First-principles data

Crystal, Space group, Theory, Volume [A^3/atom]
cubic Mn22CrC6, #225, DFT-r2SCAN, 10